First-principles data

[r2SCAN+rVV10] zinc-blende GaBi: bulk modulus B0 = 45 GPa
[PBEsol] CaNbO3 (Pnma), (100) surface: vacuum work function = 2.9 eV
[r2SCAN+rVV10] Ti2ReHg (Fm-3m), (110) surface: surface energy γ = 2.2 J/m2
[r2SCAN] NiRhB (Pnma), (210) surface, ISPIN = 1: vacuum work function = 5.1 eV
[Boltzmann equation in r2SCAN+rVV10] TeSe2 (C2): off-diagonal share of the lattice thermal conductivity at 300 K from r2SCAN Boltzmann transport = 1.89 %, ratio of maximum to minimum directional lattice thermal conductivity at 300 K from the Boltzmann transport equation with the r2SCAN functional = 3.31, minimum over directions of the lattice thermal conductivity κl at 300 K from r2SCAN Boltzmann transport = 1.11 W m⁻¹ K⁻¹, ⟨Γ/ω⟩ (phonon BTE, r2SCAN, 300 K) = 2.09 %, average lattice thermal conductivity at 300 K (r2SCAN+rVV10) = 2.11 W m⁻¹ K⁻¹
[Boltzmann equation in r2SCAN+U, with Er's mass set to 45] ErCrTeO6 (P-31c), temperature: 300, mass of: Er, mass: 45.0: mean relative phonon linewidth at 300 K (BTE, r2SCAN+U, one element's mass changed) = 0.86 %, coherence fraction κC/κL at 300 K (r2SCAN+U, BTE, one element's mass changed) = 2.58 %, ratio of four-phonon to total scattering for heat-transporting modes at T = 300 K in an r2SCAN+U BTE calculation with the mass of one atomic species altered = 2.2 %, phonon mean free path at 50% cumulative lattice thermal conductivity at 300 K (BTE, r2SCAN+U, one element's mass changed) = 51.5 nm
[r2SCAN] LiRu2Si (Fm-3m), (331) surface: surface energy γ = 2.0 J/m2
[G0W0@r2SCAN] Ni3Cu4Zn (P4mm), start: r²SCAN: G0W0 quasiparticle lifetime of electrons 2 eV above the Fermi level = 7.1 fs, G₀W₀ IMFP for 2 eV electrons = 8.0 nm, G0W0 hole lifetime at 2 eV = 2.6 fs, hole IMFP at 2 eV (G0W0) = 0.3 nm, G₀W₀ IMFP for 5 eV electrons = 1.9 nm
[Boltzmann equation in r2SCAN+rVV10] MgCdGe2P4 (I-4): ratio of maximum to minimum directional lattice thermal conductivity at 300 K from the Boltzmann transport equation with the r2SCAN functional = 1.08, minimum over directions of the lattice thermal conductivity κl at 300 K from r2SCAN Boltzmann transport = 12.81 W m⁻¹ K⁻¹, mean relative phonon linewidth at 300 K (dispersion-corrected r2SCAN) = 0.7 %, directionally averaged lattice thermal conductivity κL at 300 K from the r2SCAN phonon BTE = 13.52 W m⁻¹ K⁻¹
[rev-vdW-DF2] BaAgSeF (P4/nmm): ΔEf = -2.1 eV/atom
[r2SCAN] La2GaP (Cmcm), (010) surface: surface energy γ = 0.6 J/m2
[r2SCAN] BaRu4Sb12 (Im-3): ΔEf = -0.4 eV/atom
[r2SCAN] Hf3TiN4 (Pm-3m): V/N = 11 Å^3/atom
[r2SCAN] Ta2CrB6 (P6/mmm): net magnetization = 0.3 μB per atom
[HSE06] Ag2HgGeS4 (Pc): calculated direct band gap = 1.54 eV, calculated fundamental gap including spin–orbit effects = 1.53 eV
[a thermal average over PBEsol's bands (fitted to HSE06's)] GaSnO3 (P-31m): conduction-band conductivity mass m*σ based on HSE06 band energies = 0.275 m_e
[r2SCAN] BaPtGa (P213): intrinsic coherence length ξ0 from r²SCAN = 383 nm, intrinsic London penetration depth calculated with r²SCAN = 77 nm, twice the first moment of the Eliashberg function α²F(ω) in r2SCAN = 73 meV², r2SCAN logarithmically averaged phonon energy ħω_log = 8.1 meV
[r2SCAN with the coupling to phonons] Pt7Sb (Fm-3m): linear specific heat coefficient at the r2SCAN level = 41.60 mJ/(mol K²)
[perturbation theory (r2SCAN)] Ga4GeSb2Te (I-42m), temperature: 600, bands: hse06, carriers: holes, doping: 19: electronic contribution to the dielectric constant as entered in AMSET = 14.5
[r2SCAN, from the optical spectrum] Zr2GeTe (P63/mmc): ωp,intra = 2.69 eV
[r2SCAN] Y4Bi3Te (R-3m): intermediate principal plasma energy normalized to the largest = 1, flat-surface solar absorptance = 61 %, daylight transmittance at a film thickness of 10 nm = 34 %, plasmonic quality factor −ε1/ε2 at 633 nm = 0.00, R(633 nm) = 39 %, ΔR between polarizations at 633 nm = 2 points
[r2SCAN] LiMgInO3 (Imm2): ΔEf = -2.3 eV/atom
[r2SCAN+U] CaNi(CO3)2 (R-3): thermal-conductivity-weighted median phonon mean free path Λ50 at 300 K (Boltzmann transport, r2SCAN with Hubbard U) = 25.7 nm, 4-phonon to total scattering rate ratio τ_4ph⁻¹/τ_tot⁻¹ for heat-carrying modes (phonon BTE, r2SCAN+U, 300 K) = 9.9 %
[r2SCAN] Li4MnSn2Se7 (Cc), (11-1) surface: surface energy γ = 0.3 J/m2
[r2SCAN] Y5Ir4Si10 (P4/mbm): V/N = 18 Å^3/atom
[r2SCAN] Ag2GaAlTe4 (I-4): ΔEf = -0.4 eV/atom
[r2SCAN+U] FeUO4 (Pca21): calculated direct band gap = 0.67 eV
[r2SCAN+rVV10] SrSn3Te4 (Pm-3m): ρ = 5.96 g cm⁻³, cohesive energy per atom = 3.49 eV/atom
[r2SCAN+U] Li4CoF7 (P1): calculated direct band gap = 2.75 eV
[r2SCAN] C40 VSi2 (P6422) (remark: the magnetic order is undecided): largest local moment = 0.18 μ_B, Js = 0.06 T, Fermi-level spin polarization magnitude = 16 %, ferromagnetic stabilization energy relative to the lowest competing magnetic order = 1 meV per magnetic atom
[PBEsol, with HSE06's band energies] BaCu2O2 (I41/amd): hole momentum relaxation time = 6 fs, c-axis hole mobility (tetragonal, trigonal or hexagonal crystal) = 14 cm² V⁻¹ s⁻¹, mobility of holes along the most favourable axis, computed using full matrix elements = 14 cm² V⁻¹ s⁻¹, magnitude of the Seebeck coefficient at a hole concentration of 10¹⁸ cm⁻³ in that model = 560 μV/K, density of states effective mass m*d of holes from HSE06 bands = 1.92 m_e, basal-plane electron mobility (tetragonal, trigonal or hexagonal crystal) = 68 cm² V⁻¹ s⁻¹
[HSE06] Rb2Sn3O7 (Pnma): calculated Eg = 3.4 eV